According to r2SCAN, Mn on Hf's site in HfSiO4 [I41/amd] (net spin 3 μB at charge 0 and 4 μB at charge -1) (remark: this method missed its lab check) has an ε(0/-1) − Ev of 1.10 eV and an Ec − ε(0/-1) of 4.89 eV.